Computed values

With r2SCAN on r2SCAN+rVV10 geometries, we obtain for a surface W atom (bonded to 10 W, and to Al of the adsorbate; level with the adsorbate-free surface's top heavy atom; one of 3 alike) beside reacted AlMe3 (split into CH3Al (on W) and 2 × CH3 (on W)) on bare W(110) slab (coverage = 0.88/nm2) (remark: other products may be lower) a ground-state q_Bader(W) of -0.43 e, a Bader charge of W with the core hole (hole charge included) of -1.06 e and a full span of initial-state W 4f7/2 XPS shifts within the set of like atoms (highest − lowest) of 0.26 eV.